Simulation summary

Task: estimate the RPBE on r2SCAN geometries result for Cd on Ta's site in Ta2C in P-3m1 (rich limits set by the pure elements or spontaneous vacancies, ignoring other compounds) (remark: not checked against measurements).
Answer: heat of solution of bulk cadmium at the Ta-rich limit 3.77 eV and heat of solution of bulk cadmium at the C-rich limit 2.78 eV

Task: estimate the LAK on r2SCAN geometries result for an O atom (bonded to 3 In and 1 Ga; to 4 In without the defect; 2.27 Å from the defect) at an O vacancy holding two H (charge 0; as two H on metals; the missing O was bonded to 2 Ga and 1 Zn; nearest metals Ga at 1.6 Å, Ga at 2.1 Å, Zn at 2.1 Å, Ga at 3.2 Å and In at 3.5 Å) in amorphous In-Ga-Zn oxide (In:Ga:Zn = 10:1:1) (remark: such values missed their lab check; a learned potential made the glass; includes a lasting rearrangement of the glass).
Answer: ¹⁷O quadrupolar coupling constant C_Q -2.59 MHz

Q: What does HSE06 hybrid DFT give for Pt on the Ga site in gallium(III) arsenide (charge 0, spin 3/2, about Td symmetry, nucleus: As with 4 Ga at 2.45 to 2.46 Å, 10.12 Å from the atom with the most spin, mean of 12 alike) (remark: the ground state is unsure; the isotropic part lacks core polarization; in a test radical the isotropic part was over 25% off the all-electron value)?
A: The principal HFCC A(⁷⁵As), smallest in magnitude is 3.04 MHz, the intermediate-magnitude principal value of the ⁷⁵As hyperfine tensor is 3.05 MHz and the ⁷⁵As principal hyperfine coupling constant of largest magnitude is 5.16 MHz.

Task: estimate the binary-encounter-Bethe (BEB) theory on G0W0 levels//ωB97X-D3(BJ) result for gaseous BCl(OH2) (name: aquachloroboron) (remark: not checked against measurements).
Answer: total ionization cross section at an incident electron energy of 12 eV 0.185 Å², total ionization cross section at an incident electron energy of 15 eV 0.859 Å², total ionization cross section at an incident electron energy of 20 eV 2.55 Å², total ionization cross section at an incident electron energy of 30 eV 5.03 Å², total ionization cross section at an incident electron energy of 50 eV 7.13 Å² and total ionization cross section at an incident electron energy of 70 eV 7.61 Å²

Q: What does rev-vdW-DF2 give for an ordered monolayer of the alkene C20H40 (Ge-H* + R-CH=CH2 → Ge-CH2CH2R*, R = octadecyl) on Ge(111), with one H on each top Ge atom (4.81 molecules per nm², 2 per cell) (remark: this kind of calculation missed its lab check; such tilts were far too large)?
A: The mean polar angle of the tail axes w.r.t. the surface normal is 34 deg.

Task: estimate the ωB97M-V//ωB97X-D3(BJ) result for the pre-reaction complex of the gas-phase protolysis RhF₆ + (CH₃)₃CNH₂ → Rh((CH₃)₃CNH)F₅ + HF (quartet spin state) (remark: not checked against measurements).
Answer: H − H(separated reactants) at 298 K -243.6 kJ mol⁻¹

Task: estimate the r2SCAN meta-GGA result for an O atom (bonded to 2 In and 1 Ga; to 1 In and 2 Ga without the defect; 3.45 Å from the defect) at an O vacancy (charge +2; the missing O was bonded to 3 Ga; nearest metals Ga at 1.8 Å, Ga at 1.9 Å, Ga at 3.3 Å, Ga at 3.5 Å and Ga at 3.6 Å) in amorphous ternary oxide containing indium and gallium in a mole ratio of 1 to 5 (remark: not checked against measurements; a learned potential made the glass; includes a lasting rearrangement of the glass; without the cell's charged background, about 0.2 eV higher per unit of positive charge; with the core hole its sign may differ).
Answer: initial-state contribution to the O 1s binding energy shift from the average over O atoms in the defect-free film -0.34 eV and O 1s binding energy shift without final-state effects, relative to the same atom in the absence of the defect -0.78 eV

Task: estimate the HSE06 hybrid DFT result for interstitial H in amorphous In-Sn-Zn oxide (In:Sn:Zn = 4:1:1) (remark: a learned potential made the glass; the activation energy is too high, to judge by measurements on In-Ga-Zn oxides).
Answer: standard deviation across samples of the long-range diffusion barrier starting from the lowest-energy site, charge +1 0.15 eV